Computed values

When tetragonal V5Mn4Sn (space group P4/mmm) is calculated with r2SCAN, the atomic volume is 14.5 A^3/atom.